Calculated properties

barium monosilicide, (001) film, about 10 Å thick, with Sr for the outermost Ba
functional: PBEsol
work function φ: 3.0 eV

(100)-oriented WMoSi4 surface (C2/m, no. 12), 8.1 Å film
functional: PBE
work function φ: 4.5 eV

titanium(IV) selenide, Bi_Ti center in a sheet, 14.3% Bi
functional: PBE
work function φ: 5.5 eV

(10-10)-oriented HfZr2N3 surface (P-3m1, no. 164), 11.1 Å film
functional: PBE
work function φ: 3.8 eV

lithium aluminide, (110) film, about 11 Å thick, with Cd for the outermost Li
functional: PBE
work function φ: 3.8 eV

(100)-oriented TiNbO4 surface (I-4m2, no. 119), 3.9 Å film
functional: PBE
work function φ: 4.0 eV

Fe2SeTe (P4mm), sheet, 4 layers
functional: LDA
remark: doubtful
work function φ: 4.3 eV

(010)-oriented oP10-chromium tetraboride surface, 5.4 Å film
functional: LDA
work function φ: 6.0 eV